DFT results

formula & symmetry & theory & magnetic moment per atom [μ_B/atom] \\
\hline
Zn2GaZr2N5 & R3m & r2SCAN+rVV10 & 0.00 \\